- bismuth telluride, atomically thin sheet: CHGNet 0.3.0 (machine-learned potential) frequency of the lowest Γ-point optical mode (negative values denote imaginary frequencies) 11.20 cm⁻¹
- cubic CoInK2F6 in Fm-3m: PET-OMat-S (machine-learned potential) frequency of the lowest Γ-point optical mode (negative values denote imaginary frequencies) -67.11 cm⁻¹
- monoclinic Ta2ScLaO8 in Cm: MACE-MPA-0 (machine-learned potential) frequency of the lowest Γ-point optical mode (negative values denote imaginary frequencies) 64.29 cm⁻¹
- hexagonal barium chloride in P-62m, [0001] axis strained uniaxially by -1%: DFT (PBEsol) frequency of the lowest Γ-point optical mode (negative values denote imaginary frequencies) 46.05 cm⁻¹, mean electronic dielectric constant ε_∞ 3.403
- rhombohedral Al2PSb in R3m, shear strain of +2.4% between the [1-100] and [11-20] directions: DFT (PBE) frequency of the lowest Γ-point optical mode (negative values denote imaginary frequencies) 72.93 cm⁻¹
- 3R-molybdenum disulfide: r²SCAN+rVV10 frequency of the lowest Γ-point optical mode (negative values denote imaginary frequencies) 287.6 cm⁻¹
- cubic AuSiAs in F-43m: DFT (PBEsol) frequency of the lowest Γ-point optical mode (negative values denote imaginary frequencies) 143.3 cm⁻¹
- tetragonal MoWO6 in P4/mmm: MACE-MPA-0 (machine-learned potential) frequency of the lowest Γ-point optical mode (negative values denote imaginary frequencies) -231.8 cm⁻¹
- orthorhombic SnIn3 in Cmmm, (010)-plane biaxial strain: +1.5%: PET-OMAD-S (machine-learned potential) (remark: doubtful: it relaxed to a cell whose proportions differ from the given one's by over 8%) frequency of the lowest Γ-point optical mode (negative values denote imaginary frequencies) 25.16 cm⁻¹
- orthorhombic GaInTe2 in I222: r2SCAN meta-GGA frequency of the lowest Γ-point optical mode (negative values denote imaginary frequencies) -51.51 cm⁻¹
- cubic CeOS in F-43m: DFT (PBE) frequency of the lowest Γ-point optical mode (negative values denote imaginary frequencies) 116.0 cm⁻¹
- trigonal magnesium bismuthide: PW91 frequency of the lowest Γ-point optical mode (negative values denote imaginary frequencies) 49.45 cm⁻¹
- hcp silver in P6_3/mmc, (0001)-plane biaxial strain: +1.5%: PBE+D3(BJ) frequency of the lowest Γ-point optical mode (negative values denote imaginary frequencies) 77.62 cm⁻¹
- beta-tin in I4_1/amd: GFN1-xTB (tight binding) frequency of the lowest Γ-point optical mode (negative values denote imaginary frequencies) -53.93 cm⁻¹
- tetragonal Au5Pt3 in P4mm: EAM (force field) frequency of the lowest Γ-point optical mode (negative values denote imaginary frequencies) 25.24 cm⁻¹
- rhombohedral SnBi2ZnO6 in R3: SevenNet-0 (machine-learned potential) frequency of the lowest Γ-point optical mode (negative values denote imaginary frequencies) 80.33 cm⁻¹